Calculated properties

PBEsol run on silver gallium aluminum sulfide (Ag₂GaAlS₄) (I4̄) finished: harmonic mean of the directional hole effective masses = 0.525 m0, Voigt–Reuss–Hill shear modulus = 21.45 GPa, polycrystalline Young's modulus (Hill) = 58.64 GPa, stiffness matrix element C11 = 94.86 GPa, stiffness matrix element C12 = 65.70 GPa
r2SCAN run on Rb2Na2HgAs2 (R-3m) (remark: doubtful) finished: harmonic mean of the directional hole effective masses = 1.090 m0
r2SCAN run on MgZn3S2Te2 (R3m) finished: harmonic mean of the directional hole effective masses = 0.310 m0
PBEsol run on In₄BrCl₃ (Cm) finished: harmonic mean of the directional hole effective masses = 0.277 m0, Voigt–Reuss–Hill shear modulus = 8.30 GPa, polycrystalline Young's modulus (Hill) = 22.08 GPa, Γ-point frequency of the computational cell's topmost phonon branch = 133.3 cm^-1, excess enthalpy over a mechanical mixture of Cmcm InCl and Cmcm InBr = 4.611 meV atom⁻¹, Poisson's ratio ν_H in the Hill approximation = 0.330
PBEsol run on SiGe₉ (I4̄m2) (remark: doubtful: the gap is so narrow that the bands may be inverted) finished: harmonic mean of the directional hole effective masses = 0.037 m0
SOGGA run on W₄SeS₃Te₄ (Cm) finished: harmonic mean of the directional hole effective masses = 1.249 m0
vdW-DF-cx+U run on scandium zinc oxide (Sc₂ZnO₄) (R3m) finished: harmonic mean of the directional hole effective masses = 0.978 m0
r2SCAN run on potassium aluminum phosphide (K₃AlP₂) (Ibam) finished: harmonic mean of the directional hole effective masses = 1.102 m0
PBEsol run on Ag₂HgCl₂Br₂ (C2) finished: harmonic mean of the directional hole effective masses = 0.870 m0, Voigt–Reuss–Hill shear modulus = 3.21 GPa, polycrystalline Young's modulus (Hill) = 8.74 GPa, Poisson's ratio ν_H in the Hill approximation = 0.359, speed of sound (longitudinal, polycrystalline) = 1.659 km/s
PBEsol run on Pt₄SeS₃ (I4̄2m) (remark: doubtful) finished: harmonic mean of the directional hole effective masses = 0.382 m0
r²SCAN+rVV10 run on Bi₂STeBr₂ (P3m1) finished: harmonic mean of the directional hole effective masses = 1.266 m0
optB88-vdW run on As₂TeSeCl₂ (P1̄) finished: harmonic mean of the directional hole effective masses = 0.692 m0, Voigt–Reuss–Hill shear modulus = 10.30 GPa, polycrystalline Young's modulus (Hill) = 27.26 GPa, Γ-point frequency of the computational cell's topmost phonon branch = 249.2 cm^-1, Poisson's ratio ν_H in the Hill approximation = 0.323
r²SCAN+D3(BJ) run on Sr₄SSe₃ (P4/mmm) finished: harmonic mean of the directional hole effective masses = 0.489 m0
LMBJ run on lithium zirconium rhodium germanide (LiZrRhGe) (F4̄3m) finished: harmonic mean of the directional hole effective masses = 0.991 m0
mBJ+SOC run on cesium lithium zinc telluride (CsLiZnTe₂) (P3m1) finished: harmonic mean of the directional hole effective masses = 0.582 m0
r²SCAN+rVV10+SOC run on potassium cadmium aluminum sulfide (KCd₂AlS₄) (I4̄2m) finished: harmonic mean of the directional hole effective masses = 0.558 m0
mBJ run on CaMgAsH (P4/nmm) finished: harmonic mean of the directional hole effective masses = 0.805 m0
rev-vdW-DF2 run on Bi₂S₂Te (C2/m) finished: harmonic mean of the directional hole effective masses = 0.446 m0, Voigt–Reuss–Hill shear modulus = 22.38 GPa, polycrystalline Young's modulus (Hill) = 56.22 GPa, stiffness matrix element C11 = 81.31 GPa, stiffness matrix element C12 = 26.66 GPa
r2SCAN run on Mg3BN3 (P4/mmm), started as P4/mmm (remark: doubtful) finished: harmonic mean of the directional hole effective masses = 1.045 m0
AK13 run on Pb₂Cd₂S₃Se (R3̄m) finished: harmonic mean of the directional hole effective masses = 0.544 m0
LAK run on Pb2HfOS3 (Immm) finished: harmonic mean of the directional hole effective masses = 0.349 m0
r2SCAN run on cesium scandium sulfide (CsScS₂) (R3̄m) finished: harmonic mean of the directional hole effective masses = 0.540 m0
r2SCAN run on indium gallium aluminum antimonide (InGaAl₃Sb₅) (Imm2) finished: harmonic mean of the directional hole effective masses = 0.150 m0
rVV10 run on AgC2N3 (Cmcm) (remark: doubtful: it relaxed to a cell whose proportions differ from the given one's by over 8%) finished: harmonic mean of the directional hole effective masses = 1.344 m0